First-principles data

With r²SCAN+rVV10, we obtain for BuSH adsorbed on Ru(0001), with a quarter layer of O in hcp hollows (2×2) (adsorbed without dissociation, 0.99/nm²) a minimum S-Ru distance between adsorbate S and surface Ru of 2.40 angstrom, a shortest hydrogen bond donated by the adsorbate's S-H group, H···O distance of 2.27 angstrom, a largest change in sulfur-carbon bond length on adsorption of 0.022 angstrom, a largest change in carbon-hydrogen bond length on adsorption of 0.014 angstrom and a largest change in sulfur-hydrogen bond length on adsorption of 0.010 angstrom. Calculations on CH2CH(CH)O/Rh(211) with rev-vdW-DF2 yield a net Bader charge of the adsorbate of -0.71 e, an adsorption-induced work function shift Δφ for a surface area of 1.07 nm² per adsorbate of -0.32 eV and a wavenumber of the stiffest harmonic adsorbate mode of 2977 cm⁻¹. With RPBE ΔSCF on r²SCAN+rVV10 geometries, we obtain for a Ta atom (in C8H24N4Ta; bonded to 4 N, and to 2 Ru and 2 Al of the surface) of reacted Ta(NMe2)5 (split into C8H24N4Ta (on Al and Ru), C2H5N (on Al and Ru) and H (on Ru)) on pristine RuAl(110) (θ = 1.00 nm⁻²) (remark: its lab check passed, but had no case like this; its calibration, in a metal, may not carry over; other products may be lower; less sure for a transition metal in a compound) an EB(Ta 4f7/2) (EF = 0, calibrated to one experimental line) of 23.73 eV. With r²SCAN+rVV10//rev-vdW-DF2, we obtain for CH2CHCH(CH2)O/Ir(111) (remark: the same calculation in rev-vdW-DF2 missed its lab check) a ΔEf (vs. CH4(g), H2O(g), H2(g)) of 3.42 eV. Calculations on the gas-phase ligand exchange Ti(CH3)Cl3 + AlH3 → TiHCl3 + AlH2(CH3) with transition-state theory with Eckart tunneling on PBE0-D3(BJ)//ωB97X-D3(BJ) (remark: not checked against measurements; a lower saddle may exist; overstated, as the saddle lies below the reactants) yield a log₁₀ of the rate coefficient in cm³ molecule⁻¹ s⁻¹ at 100 °C in the high-pressure limit of -13.2, a log₁₀ of the rate coefficient in cm³ molecule⁻¹ s⁻¹ at 200 °C in the high-pressure limit of -13.3, a log₁₀ of the rate coefficient in cm³ molecule⁻¹ s⁻¹ at 300 °C in the high-pressure limit of -13.3 and a log₁₀ of the rate coefficient in cm³ molecule⁻¹ s⁻¹ at 400 °C in the high-pressure limit of -13.3. Calculations on an excess chlorine atom in a-Ti42Si8N50 (averaged over structural models, excluding tunneling) with RPBE + harmonic transition-state theory on rescaled r²SCAN geometries and vibrations (remark: not checked against measurements; a most stable site has a host atom moved to another place, and a lower one may have been missed; the glass itself settled at a site, which makes this unsure; a site's energy may be too low, if the glass itself settled; the glass itself settled at a saddle, which makes this unsure; mostly host atoms move at a saddle, so the prefactor is poor; for H in metallic glasses such barriers are mostly above the measured ones; a learned potential made the glass; may be off by several orders of magnitude) yield a log10 diffusivity (m²/s, 25 °C) of -64.2, a log10 diffusivity (m²/s, 100 °C) of -52.7 and a log10 diffusivity (m²/s, 400 °C) of -32.3. With r²SCAN+rVV10, we obtain for BCl3 on α-cristobalite SiO2 (101) with 4.9 F per square nanometre (adsorbed without dissociation, 0.61/nm²) a net Bader charge of the adsorbate of 0.02 e and a vacuum-level change caused by the adsorbate of -0.07 eV. Calculations on adsorbed CH3I on Al/Rh-terminated RhAl(110) with detailed balance with unit sticking on optB88-vdW//rev-vdW-DF2 (remark: the same calculation in rev-vdW-DF2 missed its lab check on binding energies) yield a log10(k_des/s⁻¹) at 200 °C of 6.1, a log10(k_des/s⁻¹) at 300 °C of 7.6 and a log10(k_des/s⁻¹) at 400 °C of 8.7. Calculations on the reaction OH* + EtSH → SEt* + H2O (surface group's replacement) on hydroxylated MgO(111), with 13.1 bridging OH per nm² (0.91 nm² cell) with r²SCAN+rVV10 (remark: the product isn't quite the equation's) yield a length of the newly formed Mg-S bond in the product of 2.87 angstrom. With ωB97M-V//ωB97X-D3(BJ), we obtain for gaseous Mo(OH)3 (name: trihydroxomolybdenum) a 2S+1 (ground state) of 4. Calculations on Zn_Ga in Ga1 In1 O4 Zn1 (P2/m) (Ga and Zn ordered in rows, charge +1, spin 1, about Cs symmetry, nucleus: Zn with 5 O at 1.93 to 2.18 Å, part of the defect, 2.07 Å from the atom with the most spin) with PBEsol on HSE06 geometries (remark: the isotropic part lacks core polarization) yield a ⁶⁷Zn Fermi contact parameter a of -13.7 MHz and a ⁶⁷Zn dipolar hyperfine coupling T (A∥ = a_iso + 2T) of 3.48 MHz. With r²SCAN+rVV10, we obtain for one Au atom on a freestanding ML h-BN membrane with a double-vacancy (DV) defect (adatom at its adsorption site, supercell with 70 sheet atoms) a highest occupied level relative to vacuum on the atom side of -5.71 eV and an E_LUMO − E_vac (atom side) of -5.22 eV. With BEEF-vdW on rev-vdW-DF2 geometries, we obtain for an ordered monolayer of the sulfonic acid C18H38O3S (R-SO3H → RSO3* + ½ H2, R = octadecyl) on pristine Mo(110) (remark: not checked against measurements; a small difference, which magnifies errors) an energy change per molecule added on taking the packing density from 3.58 to 4.09 per nm² (negative if energy is released) of -2.5 eV and an energy change per molecule added on taking the packing density from 4.09 to 4.77 per nm² (negative if energy is released) of -3.6 eV. Calculations on gaseous Si2F6 (name: hexafluorodisilane) with ωB97M-V//ωB97X-D3(BJ) yield a change in cation energy upon geometry optimization from the neutral structure of -1.36 eV. With PBEsol on r²SCAN+rVV10 geometries, we obtain for a substrate-free ZrO2 film with a thickness of 6 cation layers, cut parallel to the (100) plane of the polar Pca21 crystal (P ∥ c, 4 H2O(ads) per face, 26 Å² cell) (remark: the same calculation in r2SCAN+rVV10 missed its lab check) a γ_surf (mean of both faces, relative to the crystal and free H2O at 0 K) of -1.1 J/m2 and an average adsorption energy E_ads per H2O molecule, referenced to the clean slab (negative if favourable) of -1.014 eV. With r²SCAN+SOC + Boltzmann transport with a constant mean free path, we obtain for Al1 Lu1 Pd1 (P-62m) (r2SCAN-relaxed structure) (remark: the same calculation in r2SCAN missed its lab check; so anisotropic that a polycrystal's value can lie far from the mean) an effective carrier density derived from the magnitude of the averaged Hall coefficient at 295 K of 9.00 ×10²² cm⁻³ and a Hall mobility μH at 295 K per nanometer of mean free path of 0.556 cm² V⁻¹ s⁻¹. Calculations on a Zn atom (bonded to 4 O; 3.88 Å from the defect) at an O vacancy (charge +2; the missing O was bonded to 3 In; nearest metals In at 1.9 Å, In at 2.2 Å, In at 2.6 Å, In at 3.5 Å and In at 3.7 Å) in amorphous In-Ga-Zn oxide (In:Ga:Zn = 10:1:1) with DFT-r2SCAN (remark: not checked against measurements; a learned potential made the glass; the structure isn't a minimum in HSE06; includes a lasting rearrangement of the glass; without the cell's charged background, about 0.2 eV higher per unit of positive charge; with the core hole its sign may differ) yield an initial-state chemical shift of the Zn 1s binding energy from its mean in the defect-free film of -0.71 eV and an initial-state zinc 1s core-electron binding energy minus that of the same atom without the defect of -0.42 eV. Calculations on a Ga atom (bonded to 4 O; 3.06 Å from the defect) at an O vacancy holding two H (charge +2; as one H on metal and a hydroxyl; the missing O was bonded to 2 Ga and 1 Zn; nearest metals Ga at 1.7 Å, Zn at 1.9 Å, Ga at 2.5 Å, Ga at 3.1 Å and In at 3.5 Å) in a-In–Ga–Zn–O with cation ratio In:Ga:Zn = 1:3:2 with DFT-r2SCAN (remark: not checked against measurements; a learned potential made the glass; without the cell's charged background, about 0.2 eV higher per unit of positive charge; with the core hole its sign may differ) yield an initial-state chemical shift of the Ga 1s binding energy from its mean in the defect-free film of -0.21 eV and an initial-state gallium 1s core-electron binding energy minus that of the same atom without the defect of -0.12 eV. Calculations on a free-standing (010) film of 6 cation layers cut from polar orthorhombic (Pca21) HfO2 (polar axis c, with 1 H2O taken up on each face per 26 Å² cell) with one-shot HSE06 on r²SCAN+rVV10 orbitals and geometries (remark: not checked against measurements; sensitive to the arrangement of H; the k-mesh can miss a band edge) yield an electron affinity from the bulk CBM, averaged over both surfaces of 1.45 eV. Calculations on vacancy-compensated Ca-doped Pca2₁ HfO2, Ca on 3.12% of cation sites and vacancies on 1.56% of O sites ((001) film, +3% epitaxial strain, one Hf31CaO63 SQS supercell) with DFT-PBEsol (remark: not checked against measurements) yield a mean static k value at fixed strain of 27.0, a through-thickness static dielectric constant at fixed strain of 27.9, a one third of the trace of the optical dielectric tensor of 5.04, a long-axis (a) static dielectric constant, strain-clamped of 21.8, a constant-strain static dielectric constant, b-axis component of 31.4 and a static dielectric constant along the polar c axis at fixed strain of 27.9. Calculations on an isolated pair of neutral N and Ru atoms (lowest electronic state found, head-on collision, by centre-of-mass energy) with scalar-relativistic Hartree-Fock (remark: not checked against measurements) yield a r_min(E = 3 eV) of 1.353 angstrom, a r_min(E = 10 eV) of 1.174 angstrom, a r_min(E = 30 eV) of 1.006 angstrom, a r_min(E = 100 eV) of 0.810 angstrom, a r_min(E = 300 eV) of 0.629 angstrom and a r_min(E = 1000 eV) of 0.4242 angstrom. Calculations on an extra Ru atom in amorphous AlN (charge +3, Fermi level at mid-gap, mean over cells' lowest sites) with DFT-r2SCAN (remark: not checked against measurements; a learned potential made the glass; charge or spin leaves the guest in some cells) yield an E_sol (ref. bulk Ru) of 5.48 eV and a solution energy with a gas-phase Ru atom as reference of -0.80 eV. With LAK on r²SCAN geometries, we obtain for an In atom (neighbours O at 2.03, 2.13, 2.17 and 2.35 Å; nearest metal In at 3.00 Å; 2.27 Å from the defect) with the most spin in its sphere at an O vacancy (charge +1; the missing O was bonded to 2 In and 2 Zn; nearest metals In at 2.3 Å, In at 2.3 Å, Zn at 2.7 Å, Zn at 3.1 Å and In at 3.7 Å) in a-In–Ga–Zn–O with cation ratio In:Ga:Zn = 2:1:2 (remark: a learned potential made the glass; it may ionize in a larger cell; this form is never the stable one in HSE06) a local s spin magnetization inside the PAW sphere of 0.134 electrons, an atomic p spin population (PAW sphere) of 0.070 electrons and a spin-up minus spin-down d occupation in the atom's PAW sphere of -0.006 electrons. With r²SCAN+rVV10//rev-vdW-DF2, we obtain for the surface reaction Cl2(ads) → 2 Cl(ads) on Si-terminated IrSi(011) (lattice constants b < a < c) (remark: the same calculation in rev-vdW-DF2 missed its lab check; no saddle, as the path falls straight to the products; a reactant or product has no intact minimum) an apparent activation energy along the proposed path, relative to the reactant in the gas phase of -1.47 eV. Calculations on As_Pb in O6 Pb2 Ti1 Zr1 (R3m) (Wyckoff 3a site, 9-fold coordinated by O, mean neighbour distance 2.77 Å) with DD-RSH-CAM (remark: this method missed its lab check on levels) yield a full width at half maximum of the emission band at 300 K for hole capture at charge 0 of 0.64 eV. Calculations on a Zn atom (with a share of the trapped electrons; neighbours O at 1.96, 2.07 and 2.13 Å; nearest metal Zn at 2.36 Å; 4.11 Å from the defect) at interstitial H (charge -1; as a hydroxyl; nearest metals Zn at 2.4 Å, Ga at 2.4 Å, Zn at 2.4 Å, Zn at 2.7 Å and Zn at 2.7 Å) in a-GaZnO (Ga:Zn = 1:2) with DFT-r2SCAN (remark: a learned potential made the glass; metals trap two of the electrons, and in HSE06 such forms are almost never as stable as charge +1) yield a change in s-orbital occupation in the atomic sphere relative to the same atom in the defect-free structure of 0.08. With r²SCAN+rVV10 on r²SCAN geometries, we obtain for the recoil ejection of F from the surface of F-modified H-Si(111) (originally one H on each top Si, 7.8 F/nm² in place of H) (momentum imparted along the outward normal to the topmost atom, F, held to the surface by 1 F-Si bond, 1.15 nm² surface cell at 0 K) (remark: the same calculation in r2SCAN missed its lab check on differences between elements' cohesive energies) a rigid dissociation energy for loss of neutral F (no atoms relaxed) of 5.77 eV. Calculations on gaseous c-C2H4O (name: ethylene oxide) with ωB97X-D3(BJ) yield a R_C–H of 1.087 angstrom, a C–C distance of 1.462 angstrom and a R_C–O of 1.422 angstrom. With ωB97X-D3(BJ), we obtain for gaseous GaH2(NMe3)⁻ (singlet, anion of: dihydrido(trimethylamine)gallium) a charge on the Ga atom from Hirshfeld population analysis (HPA) of -0.42 e, a partial charge (Hirshfeld) per terminal H on the central Ga of -0.26 e and a Hirshfeld charge on the trimethylamine ligand of -0.05 e. With r²SCAN+rVV10, we obtain for an inhibitor layer of phenylphosphonic acid (bound by PhPO3H2 → PC6H6O3* + ½ H2) on bare Cu(111) surface (1.48 nm² supercell, coverage of 0.7 molecules/nm²) a work function of 4.34 eV. With PBE0-D3(BJ)//ωB97X-D3(BJ), we obtain for dissociative electron attachment to gas-phase NbF4Cl yielding NbF4⁻ + Cl (remark: not checked against measurements) a thermochemical threshold Eth(0 K) of 2.22 eV. With DFT-r2SCAN, we obtain for (Mg, Zr)-codoped w-AlN with Mg on 4.17% and Zr on 4.17% of cation sites (zero external stress, random alloy modelled by one Al44Mg2Zr2N48 SQS) (remark: the same calculation in r2SCAN+rVV10 missed its lab check) a high-frequency dielectric constant perpendicular to the c axis of 4.35 and an ε∞ (E ∥ c) of 4.56.